Simulation summary

interstitial N in a stack of amorphous HfO2 between Ti3AlC(001) electrodes, in the electrode's outer plane at interface 1, 7.2×10¹³ per cm²; LAK (remark: one site in one model); Q_Bader(N) -2.18 e
amorphous SiO2 with 4.1 OH per nm², band of the C-C stretch of CH bonded to two C (mixed with the bend of CH bonded to two C; the 2nd highest in wavenumber of 4 such; one mode per cell) at the reacting site after the step O-H* + SiPh(OMe)3 → O-SiPh(OMe)2* + MeOH, 1.5 nm² cell; rev-vdW-DF2 (remark: not checked against measurements; one small patch, and a learned potential made the glass; the product may have lower forms); out-of-plane IR intensity per cell 0.0 km/mol
a-InGaZnO4 (cooling rate 3 K/ps), O atom (bonded to 1 In and 2 Ga; 1.71 Å from the defect) at interstitial H (charge +1; as a hydroxyl; nearest metals Zn at 2.4 Å, Zn at 2.4 Å, In at 2.5 Å, Ga at 2.6 Å and Ga at 2.9 Å); HSE06 on r2SCAN geometries (remark: such values missed their lab check; a learned potential made the glass; includes a lasting rearrangement of the glass); ¹⁷O QCC (C_Q) 4.39 MHz
rutile TiO2 with 1 Al for Ti and 1 Ta for Ti in 8 formula units, lowest arrangement found, (110) film clamped to the lattice of RuO2, space group Cm, the ideal rutile cell's axes a ≤ b; PBEsol (remark: the same calculation in PBEsol on the r2SCAN+rVV10 structure missed its lab check; for one orientation of the dopants); aa component of the electronic dielectric tensor 6.46; bb component of the electronic dielectric tensor 6.46; clamped-ion dielectric constant in the c direction 7.29
gas-phase reaction Si(OCH3)3(CH2CH2CH3) + cyclo[OSiH2OSiH2OSiH2] → Si(OCH3)2(CH2CH2CH3)(OSiH2OSiH2OSiH2OCH3), second reactant: a molecular model of a siloxane ring of three Si; surface modeled: silica; ωB97M-V//ωB97X-D3(BJ); κ_Eck at 100 °C for the highest-lying TS 1; κ_Eck at 200 °C for the highest-lying TS 1; κ_Eck at 300 °C for the highest-lying TS 1; κ_Eck at 400 °C for the highest-lying TS 1
bare (100) face of TiN, reaction SiMe2(NMe2)2 → C6H17N2Si* + H* (by C-H scission, on the surface's metal atoms; SiMe2(NMe2)2 = bis(dimethylamino)dimethylsilane), surface cell area 1.16 nm², p = 10 Pa; transition-state theory on r2SCAN+rVV10 (remark: this method missed its lab check on sticking probabilities; assumes that the H is carried off; with estimated vibrations); log10(net TOF / s⁻¹) at 150 °C, without competing reactions -7.2; log10(net TOF / s⁻¹) at 250 °C, without competing reactions -6.8; log10(net TOF / s⁻¹) at 350 °C, without competing reactions -6.5; log10(net TOF / s⁻¹) at 450 °C, without competing reactions -6.3
MoO2 on Si-terminated tetragonal MoSi2(112) with 12.1 preadsorbed O atoms per nm², simulation cell of 1.24 nm² in the surface plane; r2SCAN+rVV10//rev-vdW-DF2 (remark: the same calculation in rev-vdW-DF2 missed its lab check on clean surfaces; the surface itself rearranges; the layer rearranges into a higher form than its reference, and a lower one may exist; the layer has a lower arrangement that the search missed; may include a further rebuilding of the surface); binding energy to the surface (negative if bound) -5.09 eV; shift in adsorption energy vs. the clean surface (positive if weaker) 1.40 eV
(10-15) twin boundary in WC-type TaN; RPBE (remark: not checked against measurements); GB energy 2.230 J/m²